Simulation summary

Within RPBE//rev-vdW-DF2, the reaction Mo(CH2CHCH2)Cp(CO)2* → Mo(cyclo[CCHCHCHCH])(CH2CHCH2)(CO)2* + H* on Mo(110) precovered with 1.1 (Cp) per nm² (1.75 nm² cell) is found to have an E_TS − E(gas-phase reactant) of -0.95 eV and a ΔΔE_TS (covered − clean, each vs. gas phase) of 0.10 eV.